Computed values

[r2SCAN+rVV10] OSG (SiCOH) with a Si-CH₂-Si to Si-O-Si ratio of 1:3 (Si₃₂C₁₆O₄₈H₃₂ cell), reaction Si-O + H2S → Si-SH + H-O of one molecule with one Si-O bond, site selected for a low-energy activated complex, Si–O distance 1.64 Å, first shell of 3 O and 1 C for the attacked Si and 2 Si for the leaving O, Si–O–Si = 135° (remark: this method missed its lab check on reaction energies; the glass is a bond-switching model): reaction free energy (25 °C, 1 bar of each gas) = 1.28 eV, reaction free energy (400 °C, 1 bar of each gas) = 1.88 eV, reaction free energy (900 °C, 1 bar of each gas) = 2.62 eV